DD-r2SCAN run on monoclinic HfO2 (P21/c), Na on Hf's site, net spin 3 μB at charge +2 and 2 μB at charge +1 (remark: the spin is unsure; the same atoms are lower as another defect; the host also self-traps holes; such values missed their lab check) finished: vertical photoionization energy for hole emission from charge state +2 = 2.33 eV